Computed values

With r²SCAN, we obtain for NiP3W2 [C2/m, #12] an elastic constant (C46) of -27.4 GPa.
With r²SCAN, we obtain for O4TeZn [P2/c, #13] an elastic constant (C11) of 223 GPa, an elastic constant (C12) of 107 GPa, an elastic constant (C13) of 116 GPa, an elastic constant (C22) of 218 GPa, an elastic constant (C23) of 106 GPa and an elastic constant (C33) of 307 GPa.